Calculated properties

Rh(acac)3 adsorbed on Rh(211) precovered with 5.6 CO per nm², 1.78 nm² cell, acac: acetylacetonate by rev-vdW-DF2 -> net Bader charge on the adsorbate 0.11 e, work function change on adsorption -1.73 eV, highest harmonic wavenumber of the adsorbate 3117 cm-1